Simulation summary

Formula & Symmetry & Case & Theory & Result & expt. \\
\hline
Sr2TiSnO6 & Pmm2 & - & DFT (PBE) & crystallographic density D$_{x}$ 5.543 g/cc; ⟨d$_{NN}$⟩ 2.110 Å; a-axis length 4.026 Å; lattice parameter b 8.009 Å; c-axis lattice parameter 4.068 Å; average of the 12 shortest interatomic distances from the Sr site 2.854 Å & - \\
Ti$_{2}$HfCN$_{2}$ & Immm & - & DFT (PBEsol) & crystallographic density D$_{x}$ 8.454 g/cc; ⟨d$_{NN}$⟩ 2.159 Å & - \\
PbSi5C6 & P3m1 & - & DFT (PBEsol) & crystallographic density D$_{x}$ 5.056 g/cc; ⟨d$_{NN}$⟩ 1.902 Å; a-axis length 3.177 Å; c-axis lattice parameter 15.77 Å; average of the 4 shortest interatomic distances from the Pb site 2.161 Å & - \\
FeNi$_{2}$Se$_{4}$ & Fd$\bar{3}$m & - & DFT (PBEsol) & crystallographic density D$_{x}$ 6.950 g/cc; ⟨d$_{NN}$⟩ 2.263 Å; a-axis length 9.778 Å; average of the 4 shortest interatomic distances from the Se site 2.346 Å & - \\
CuAu-ordered InGaSb2 & P-4m2 & - & DFT (PBEsol) & crystallographic density D$_{x}$ 5.633 g/cc; ⟨d$_{NN}$⟩ 2.706 Å; a-axis length 4.463 Å; c-axis lattice parameter 6.334 Å; minimum Ga–neighbor distance d$_{min}$ 2.675 Å & - \\
TaCd$_{3}$ & Pm$\bar{3}$m & +0.5% (001) biaxial strain & DFT (r2SCAN) & crystallographic density D$_{x}$ 11.05 g/cc; ⟨d$_{NN}$⟩ 3.014 Å; shortest Cd nearest-neighbour distance 3.014 Å; first-shell Cd bond distance (max.) 3.030 Å; strain perpendicular to the (001) plane -0.551 % & - \\
Cd$_{2}$AsI & R3m & - & PBE+D3(BJ) & crystallographic density D$_{x}$ 5.371 g/cc; ⟨d$_{NN}$⟩ 2.680 Å; a-axis length 4.506 Å; c-axis lattice parameter 22.51 Å; average distance from the Cd site to the atoms in its nearest-neighbour shell 2.589 Å & - \\
MoReS$_{2}$Se$_{2}$ & P3m1 & - & r²SCAN+D3(BJ) & crystallographic density D$_{x}$ 7.364 g/cc; ⟨d$_{NN}$⟩ 2.436 Å; a-axis length 3.235 Å; c-axis lattice parameter 12.55 Å; average of the 6 shortest interatomic distances from the Mo site 2.466 Å & - \\
Ba2Sc4ZrNbO12 & Pm & - & DFT (PBEsol) & crystallographic density D$_{x}$ 5.525 g/cc; ⟨d$_{NN}$⟩ 2.130 Å; a-axis length 5.389 Å; lattice parameter b 8.147 Å; c-axis lattice parameter 5.685 Å; β angle of the conventional unit cell 90.15 deg & - \\
B2 NbRu & - & - & DFT (PBEsol) & crystallographic density D$_{x}$ 10.44 g/cc; ⟨d$_{NN}$⟩ 2.716 Å; a-axis length 3.137 Å; minimum Ru–neighbor distance d$_{min}$ 2.716 Å & a = 3.176 Å (β austenite, B2, high-temperature phase) \\
HfTaNbC$_{3}$ & P$\bar{3}$m1 & P$\bar{3}$m1 ordered phase, 0% dissimilar pairs & DFT (PBE) & crystallographic density D$_{x}$ 11.60 g/cc; ⟨d$_{NN}$⟩ 2.258 Å; a-axis length 3.207 Å; c-axis lattice parameter 15.70 Å & - \\
Zr3Mn3Bi2 & R32 & - & DFT (PBE) & crystallographic density D$_{x}$ 8.945 g/cc; ⟨d$_{NN}$⟩ 2.786 Å; a-axis length 7.864 Å; c-axis lattice parameter 8.905 Å; average of the 14 shortest interatomic distances from the Mn site 3.205 Å & - \\
Co2Ir2GeSi3 & Pm & - & DFT (PBEsol) & crystallographic density D$_{x}$ 10.66 g/cc; ⟨d$_{NN}$⟩ 2.322 Å; a-axis length 5.504 Å; lattice parameter b 3.017 Å; c-axis lattice parameter 6.182 Å; β angle of the conventional unit cell 90.03 deg & - \\
RhPtCu$_{2}$Al$_{8}$ & C222 & - & DFT (PBE) & crystallographic density D$_{x}$ 5.731 g/cc; ⟨d$_{NN}$⟩ 2.560 Å; a-axis length 4.988 Å; lattice parameter b 8.664 Å; c-axis lattice parameter 8.595 Å; average of the 10 shortest interatomic distances from the Rh site 2.570 Å & - \\
HfMoN$_{2}$ & P4/mmm & - & DFT (r2SCAN) & crystallographic density D$_{x}$ 11.59 g/cc; ⟨d$_{NN}$⟩ 2.208 Å; a-axis length 3.122 Å; c-axis lattice parameter 4.445 Å; average of the 6 shortest interatomic distances from the Hf site 2.213 Å & - \\
YGaAl2N4 & Pm & - & DFT (r2SCAN) & crystallographic density D$_{x}$ 4.488 g/cc; ⟨d$_{NN}$⟩ 1.929 Å; a-axis length 5.269 Å; lattice parameter b 3.283 Å; c-axis lattice parameter 5.747 Å; β angle of the conventional unit cell 90.72 deg & - \\
InB$_{3}$N$_{4}$ & Pmm2 & - & rev-vdW-DF2 & crystallographic density D$_{x}$ 3.700 g/cc; ⟨d$_{NN}$⟩ 1.527 Å; a-axis length 2.690 Å; lattice parameter b 6.612 Å; c-axis lattice parameter 5.129 Å; average of the 3 shortest interatomic distances from the In site 1.889 Å & - \\
IrIn & Pm$\bar{3}$m & +3% (001) biaxial strain & DFT (PBE) & crystallographic density D$_{x}$ 14.55 g/cc; ⟨d$_{NN}$⟩ 2.837 Å; shortest Ir nearest-neighbour distance 2.837 Å; first-shell Ir bond distance (max.) 2.837 Å; strain perpendicular to the (001) plane -4.382 % & - \\
La$_{2}$RuAlO$_{6}$ & P4/mmm & - & DFT (PBEsol) & crystallographic density D$_{x}$ 7.319 g/cc; ⟨d$_{NN}$⟩ 2.045 Å; a-axis length 5.473 Å; c-axis lattice parameter 3.801 Å; average of the 6 shortest interatomic distances from the Ru site 1.971 Å & - \\
Hf$_{3}$TiN$_{4}$ & Pm$\bar{3}$m & - & DFT (PBEsol) & crystallographic density D$_{x}$ 12.05 g/cc; ⟨d$_{NN}$⟩ 2.225 Å; a-axis length 4.450 Å; average of the 6 shortest interatomic distances from the Ti site 2.225 Å & - \\
Cd$_{2}$HgSeTe$_{2}$ & P3m1 & - & DFT (PBE) & crystallographic density D$_{x}$ 6.175 g/cc; ⟨d$_{NN}$⟩ 2.782 Å; a-axis length 4.584 Å; c-axis lattice parameter 11.22 Å; average of the 4 shortest interatomic distances from the Hg site 2.810 Å & - \\
InSbSeTe2 & R3m & - & PBE+D3(BJ) & crystallographic density D$_{x}$ 6.528 g/cc; ⟨d$_{NN}$⟩ 2.931 Å; a-axis length 4.183 Å; c-axis lattice parameter 28.74 Å; average of the 6 shortest interatomic distances from the In site 2.913 Å & - \\
InGaS$_{2}$ & P6$_{3}$mc & - & PBE+D3(BJ) & crystallographic density D$_{x}$ 4.327 g/cc; ⟨d$_{NN}$⟩ 2.442 Å; a-axis length 3.725 Å; c-axis lattice parameter 15.88 Å; average of the 3 shortest interatomic distances from the S site 2.442 Å & - \\
Cu$_{2}$PbNP & P4/mmm & - & DFT (PBE) & crystallographic density D$_{x}$ 7.683 g/cc; ⟨d$_{NN}$⟩ 2.259 Å; a-axis length 3.891 Å; c-axis lattice parameter 5.416 Å; average of the 2 shortest interatomic distances from the Cu site 1.945 Å & - \\